DFT results

According to r²SCAN+rVV10 on rescaled r²SCAN geometries, He trapped at a vacancy of Ti in TiSi2 (Fddd) (He next to 10 Si and 4 Ti, including the vacancy's formation, He taken from He gas, removed Ti referred to the pure element) (remark: not checked against measurements) has a solution energy without ZPE correction of 5.45 eV and a ZPE-corrected solution energy (ZPE from r2SCAN) of 5.55 eV.